DFT results

We ran r2SCAN on the (11-20) surface of hexagonal Na3Ca3AlP4 in P6_3mc, hexagonal (top layer Na (out of NaCaP), then CaP (out of NaCaP) and NaCaAlP2) and found that its empty surface state depth below E_C is 0.23 eV and its isotropic surface stress f (tensile positive) is 0.0 N/m.
We ran r2SCAN+U on the (001) surface of monoclinic Ba2LaMoO6 in C2/m, monoclinic (top layer a half-occupied layer of La, then O) (remark: The ionisation energy lies outside the usual range, so it may be wrong) and found that its empty surface state depth below E_C is 0.30 eV and its isotropic surface stress f (tensile positive) is 0.6 N/m.
We ran r2SCAN on the (101) surface of tetragonal BaLa2PtO5 in P4/mbm, tetragonal (top layer La, then 2 O) and found that its empty surface state depth below E_C is 1.47 eV and its isotropic surface stress f (tensile positive) is 1.4 N/m.
When the (001) surface of monoclinic Cu2(PO4)F in C2/c, monoclinic (top layer a half-occupied layer of Cu, then OF, 2 O, Cu, O, P, P, O, Cu, 2 O, OF, 2 Cu and OF) is calculated with r2SCAN, the empty surface state depth below E_C is 0.38 eV and the isotropic surface stress f (tensile positive) is 0.3 N/m.
When the (011) surface of orthorhombic CuRhSiS4 in Imma, orthorhombic (top layer a half-occupied layer of Rh, then Cu) is calculated with r2SCAN, the empty surface state depth below E_C is 0.84 eV and the isotropic surface stress f (tensile positive) is -0.3 N/m.
We ran r2SCAN on the (101) surface of chalcopyrite GaAlP2 (top layer a half-occupied layer of P, then Ga, P and Al) and found that its empty surface state depth below E_C is 0.40 eV and its isotropic surface stress f (tensile positive) is 1.6 N/m.
We ran r2SCAN on the (10-14) surface of GaRuF6 in R-3 (ending in F over F and GaRuF2) and found that its empty surface state depth below E_C is 0.12 eV and its isotropic surface stress f (tensile positive) is 0.2 N/m.
When the (110) surface of orthorhombic Bi3TaO7 in C222_1, orthorhombic (top layer a half-occupied layer of O, then Bi, Bi, a half-occupied layer of O and O) is calculated with r2SCAN, the empty surface state depth below E_C is 0.13 eV and the isotropic surface stress f (tensile positive) is 0.1 N/m.
When the (011) surface of double perovskite Sr2InIrO6 (top layer a half-occupied layer of In, then O) is calculated with r2SCAN, the empty surface state depth below E_C is 0.10 eV and the isotropic surface stress f (tensile positive) is 0.8 N/m.
When the (10-14) surface of La2CoMnO6 in R-3 (ending in O over O and La2CoMnO2) is calculated with r2SCAN+U, the empty surface state depth below E_C is 0.47 eV and the isotropic surface stress f (tensile positive) is 1.3 N/m.
We ran r2SCAN on the (001) surface of Ca4SiN4 in P21/c (ending in Ca over N) and found that its empty surface state depth below E_C is 0.98 eV and its isotropic surface stress f (tensile positive) is 1.0 N/m.
When the (001) surface of CuNbO3F in P-1 (ending in O over F) is calculated with r2SCAN, the empty surface state depth below E_C is 0.76 eV and the isotropic surface stress f (tensile positive) is 1.0 N/m.
When the (001) surface of BaAg2CuV2O8 in P-1 (ending in half a plane of Cu over O, O, Ag, O, V, O and Ba) is calculated with r2SCAN, the empty surface state depth below E_C is 0.72 eV and the isotropic surface stress f (tensile positive) is 0.2 N/m.
We ran r2SCAN on the (010) surface of orthorhombic Ca2ZrO4 in Pbam, orthorhombic (top layer O, then Ca) and found that its empty surface state depth below E_C is 0.47 eV and its isotropic surface stress f (tensile positive) is -1.3 N/m.
We ran r2SCAN on the (010) surface of orthorhombic ScNbCo2Bi2 in Pmn2_1, orthorhombic (top layer ScBi, then Co) and found that its empty surface state depth below E_C is 0.51 eV and its isotropic surface stress f (tensile positive) is 1.2 N/m.
When the (102) surface of tetragonal BaLa2ZnO5 in I4/mcm, tetragonal (top layer La, then O) is calculated with r2SCAN, the empty surface state depth below E_C is 0.33 eV and the isotropic surface stress f (tensile positive) is 0.4 N/m.
We ran r2SCAN on the (100) surface of theta-Al2O3 (top layer O, then AlO) and found that its empty surface state depth below E_C is 0.38 eV and its isotropic surface stress f (tensile positive) is 3.0 N/m.
We ran r2SCAN on the (10-14) surface of rhombohedral Ba4Ir3TaO12 in R-3m, rhombohedral (top layer a half-occupied layer of Ba2O2, then Ir) and found that its empty surface state depth below E_C is 0.10 eV and its isotropic surface stress f (tensile positive) is 0.7 N/m.
We ran r2SCAN on the (010) surface of Cs3NaPb4 in Cmcm (ending in Cs over 2 Pb) and found that its empty surface state depth below E_C is 0.38 eV and its isotropic surface stress f (tensile positive) is -0.3 N/m.
We ran r2SCAN+rVV10 on the (110) surface of Ga2SiTe in I-42d (ending in Ga over SiTe) and found that its empty surface state depth below E_C is 0.27 eV and its isotropic surface stress f (tensile positive) is 0.6 N/m.
We ran r2SCAN on the (001) surface of tetragonal Ba3Sc2O5S in P4/mmm, tetragonal (top layer a half-occupied layer of S, then Ba) and found that its empty surface state depth below E_C is 1.13 eV and its isotropic surface stress f (tensile positive) is -1.1 N/m.
When the (010) surface of monoclinic C2H4O6P2Sn2 in P2_1/c, monoclinic (top layer O, then O and Sn) is calculated with r2SCAN+rVV10, the empty surface state depth below E_C is 0.24 eV and the isotropic surface stress f (tensile positive) is -0.3 N/m.
When the (110) surface of orthorhombic Be2PN3 in Cmc2_1, orthorhombic (top layer BePN2, then BeN) is calculated with r2SCAN, the empty surface state depth below E_C is 1.55 eV and the isotropic surface stress f (tensile positive) is -1.6 N/m.
We ran r2SCAN+rVV10 on the (101) surface of tetragonal Ba4In2Te2S5 in P4/mbm, tetragonal (top layer Ba, then Te) and found that its empty surface state depth below E_C is 0.32 eV and its isotropic surface stress f (tensile positive) is -0.2 N/m.